At the DD-r2SCANH level, SO3 in P21/c (+6.75% shear strain between [001] and [010]) shows a calculated bandgap of 10.1 eV.

At the EAM (force field) level, monoclinic Ag$_{2}$Cu$_{2}$Pd$_{3}$ in C2/m, #12 shows a wavenumber of the lowest-lying optical phonon at the Brillouin zone centre (negative if imaginary) of 88.20 cm^-1.

According to r2SCAN+D3(BJ), SnO in Pmn21 has an electron effective mass m* of 0.35 m_0.

According to EAM (force field), tetragonal AgCu in P4/mmm, #123 has a V/N of 15 Å^3/atom.